Task: estimate the HSE06+D3 result for Ba3Ge(PF6)8 (space group C2).
Answer: calculated E_g 7.62 eV

Task: estimate the HSE result for Mg3Ru(SO4)4 (space group C2/m).
Answer: ΔH_f -1.79 eV per atom

Q: What does r2SCAN+U give for CuCoAl2O6 (space group R3)?
A: The bulk elastic modulus is 232 GPa.

Q: What does r²SCAN give for Cu15V9O32 (space group C2/m)?
A: The highest magnetic moment on any atom is 1.51 Bohr magnetons, the μ_0M_s is 0.08 T, the magnitude of the spin polarization at the Fermi level is 100 % and the energy of the lowest non-ferromagnetic order relative to the ferromagnetic state is -5 meV per magnetic atom.

Task: estimate the r2SCAN+rVV10 result for TlCaAl3Si5O16 (space group P-1).
Answer: density 3.35 g/cm3, signed distance to the hull of all other phases (positive above) 30 meV atom⁻¹ and cohesive energy (E_coh) 6.36 eV per atom

Q: What does HSE06, as a correction to r2SCAN+rVV10 give for the (001) surface plane of Ti3Nb2WO14 (space group P21/m)?
A: The HSE06 depth of the valence band maximum below the vacuum level is 9.81 eV and the hybrid-functional (HSE06) electron affinity at the most stable facet is 7.12 eV.

Task: estimate the HSE result for NaSn8Ge22MoTe32 (space group Cm).
Answer: calculated E_g 0.00 eV

Q: What does r2SCAN+U give for GdBi23Cu8O48 (space group C2) (remark: the magnetic order is undecided)?
A: The highest magnetic moment on any atom is 6.86 Bohr magnetons, the μ_0M_s is 0.07 T and the energy of the lowest non-ferromagnetic order relative to the ferromagnetic state is 0.0 meV per magnetic atom.

Task: estimate the r2SCAN+U result for Be2FeAl3O8 (space group P21/m).
Answer: net magnetization 0.00 μB per atom

Task: estimate the r²SCAN result for Co3Ni2Pt (space group C2/m).
Answer: net magnetization 1.25 μB per atom

Task: estimate the r²SCAN result for LiMnTe2 (space group I-42d).
Answer: V/N 30.5 A^3/atom

Task: estimate the r²SCAN result for HfZrOsAu2 (space group I4mm).
Answer: ΔH_f -0.58 eV per atom

Task: estimate the r²SCAN result for GaAl5O9 (space group C2/m).
Answer: V/N 9.5 A^3/atom

Q: What does r²SCAN give for Li7Ba6Cu3MgGe4Si2S24 (space group P2)?
A: The elastic shear modulus is 22 GPa and the modulus of elasticity is 56 GPa.

Q: What does HSE give for Ag8CrV7F48 (space group C2/m)?
A: The calculated E_g is 0.00 eV.

Q: What does r²SCAN give for LiZnBeAlS4 (space group I-4)?
A: The electron effective mass for density of states calculations is 0.43 m₀, the valence-band DOS effective mass is 1.62 m₀, the smallest vertical gap to the next band up among states near the conduction band edge is 0.33 eV, the minimum directional electron effective mass is 0.35 m₀, the m*_e along the heaviest axis is 0.66 m₀ and the absolute CBM offset between spin channels is 0.00 eV.

Q: What does r2SCAN+rVV10 give for the (001) surface of CsC5 (space group Cmmm) (another cut)?
A: The surface energy per unit area is 0.49 J/m2.

Task: estimate the r2SCAN+D4 result for CdS2O6F2 (space group P-3).
Answer: net magnetization 0.00 μB per atom

Task: estimate the HSE result for Rb2BaPt2(CN)8 (space group P4/mmm).
Answer: net magnetization 0.00 μB per atom

Q: What does HSE give for NaAg2Mg2Ga3S8 (space group P-4)?
A: The calculated lowest direct bandgap is 2.99 eV, the calculated band gap in the presence of spin-orbit coupling is 2.94 eV, the density is 3.50 g/cm3 and the signed distance to the hull of all other phases (positive above) is 21 meV atom⁻¹.

Q: What does band alignment (HSE06, as a correction to r2SCAN+rVV10) give for the (100) surface plane of CsGeBr3 (space group Cmc21) (remark: about 0.9 eV less on a face of like energy)?
A: The lowest energy barrier for charge injection from rutile-phase TiO2 with the HSE06 hybrid functional is -3.34 eV and the HSE06 hole injection barrier from rutile TiO2 is -3.34 eV.

Task: estimate the r²SCAN result for SrSc2O4 (space group Pnma).
Answer: ΔH_f -3.65 eV per atom

Task: estimate the r²SCAN result for TiRu4Ga5 (space group P-3m1).
Answer: calculated E_g 0.00 eV

Task: estimate the r²SCAN result for Sc3Hf3C5 (space group C2/m).
Answer: elastic shear modulus 119 GPa and modulus of elasticity 283 GPa

Q: What does r2SCAN+rVV10 give for VO2F (space group P21/c)?
A: The calculated lowest direct bandgap is 1.94 eV.

Task: estimate the HSE result for Cr2(CN2)3 (space group R-3c).
Answer: calculated E_g 3.00 eV

Q: What does r²SCAN give for Th3As (space group Pbcm)?
A: The net magnetization is 0.00 μB per atom.

Task: estimate the r2SCAN+U, scaled to measurement result for CaWO4 (space group I41/a).
Answer: Mn²⁺ luminescence energy from r2SCAN+U 2.30 eV

Task: estimate the r²SCAN result for KIn3Ga2O8 (space group R-3m).
Answer: density 6.25 g/cm3, signed distance to the hull of all other phases (positive above) 44 meV atom⁻¹ and cohesive energy (E_coh) 4.51 eV per atom

Q: What does HSE give for Rb2BeSiTe2Se2 (space group Fdd2)?
A: The calculated lowest direct bandgap is 2.65 eV.

Task: estimate the r2SCAN+rVV10 result for AlTaO4 (space group C2/m).
Answer: ΔH_f -3.24 eV per atom

Q: What does r²SCAN give for Si3C5 (space group I-42m)?
A: The hydrogenic donor binding energy is 59.8 meV, the effective Bohr radius of a hydrogenic donor is 12.6 Å and the static relative permittivity ε_r screening a point charge is 9.4.